First-principles data

amorphous Si3N4 with 4.3 NH2 and 4.3 NH per nm², MoCl5 adsorbed on a full inhibitor layer of HCOOH (bound by HCOOH + NH2* → CHO2* + NH3; 4.3 per nm²), 1.16 nm² cell by optB88-vdW//r²SCAN+rVV10 (remark: not checked against measurements; one patch of a glass that a learned potential made; the slab has a lower form) => molecular adsorption energy (negative if bound) -1.14 eV
methylated amorphous SiO2 (a model of SiOCH), with 2.8 Si-CH3 and 1.4 OH per nm², iodoethane adsorbed, 1.45 nm² cell by r²SCAN+rVV10 (remark: not checked against measurements; one patch of a glass that a learned potential made; the slab may have a lower form) => molecular adsorption energy (negative if bound) -0.54 eV
pristine (100) surface of TiN, RuO4 adsorbed on a full inhibitor layer of isopropanol (bound by iPrOH → C3H7O* + ½ H2; 5.0 per nm²), 1.78 nm² supercell by r²SCAN+rVV10 (remark: not checked against measurements) => molecular adsorption energy (negative if bound) -5.04 eV
a-HfO2 (6.7 OH/nm²), dimethylbis(methylcyclopentadienyl)hafnium adsorbed on a full inhibitor layer of bis(dimethylamino)dimethylsilane (bound by SiMe2(NMe2)2 + H* → SiC4H12N* + C2H7N; 1.7 per nm²), less one molecule per cell,, 1.19 nm² supercell by ωB97M-V//r²SCAN+rVV10 (remark: not checked against measurements; one patch of a glass that a learned potential made) => molecular adsorption energy (negative if bound) -1.44 eV
bare (110) face of tungsten, tetrakis(ethylmethylamido)hafnium adsorbed on a full inhibitor layer of aniline (bound by aniline → C6H6N* + ½ H2; 2.0 per nm²), less one molecule per cell,, 1.48 nm² supercell by rev-vdW-DF2//r²SCAN+rVV10 (remark: not checked against measurements) => molecular adsorption energy (negative if bound) -1.55 eV
bare (0001) face of ruthenium, trichloro(cyclopentadienyl)hafnium adsorbed on a full inhibitor layer of bis(dimethylamino)dimethylsilane (bound by SiMe2(NMe2)2 → SiC6H17N2* + ½ H2; 1.9 per nm²), less one molecule per cell,, 1.57 nm² supercell by r²SCAN+rVV10 (remark: not checked against measurements) => molecular adsorption energy (negative if bound) -2.49 eV
bare (111) face of copper, TiBr4 adsorbed, 0.88 nm² supercell by rev-vdW-DF2//r²SCAN+rVV10 (remark: this method missed its lab check on desorption) => molecular adsorption energy (negative if bound) -1.31 eV
bare amorphous Al2O3, MoCl5 adsorbed on a full inhibitor layer of (dimethylamino)trimethylsilane (bound by SiMe3(NMe2) → SiC4H12N* + CH3*; 0.9 per nm²), 1.11 nm² cell by HSE06-D3(BJ)//r²SCAN+rVV10 (remark: not checked against measurements; includes a rearrangement of the surface; one patch of a glass that a learned potential made) => molecular adsorption energy (negative if bound) -1.64 eV
bare (110) face of molybdenum, TaCl5 adsorbed on a full inhibitor layer of butanethiol (bound by BuSH → C4H9S* + ½ H2; 5.9 per nm²), 1.54 nm² supercell by r²SCAN+rVV10 (remark: not checked against measurements) => molecular adsorption energy (negative if bound) -0.79 eV